First-principles data

compound, symmetry, functional, result
Sr3CaAu2Sb2, P-4m2, DFT-PBEsol, orientationally averaged effective hole mass (harmonic average) 0.100 m₀; G_H 25.47 GPa; Hill-averaged Young's modulus 64.22 GPa; largest normal-mode wavenumber at the simulation cell's Brillouin-zone center 175.3 cm^-1; ΔE_mix vs. Fm-3m Sr2AuSb and Fm-3m Ca2AuSb 8.285 meV per atom; ν_VRH 0.261
Hg2Te2SeS3, Cm, r2SCAN+D3(BJ), orientationally averaged effective hole mass (harmonic average) 0.799 m₀; largest normal-mode wavenumber at the simulation cell's Brillouin-zone center 338.5 cm^-1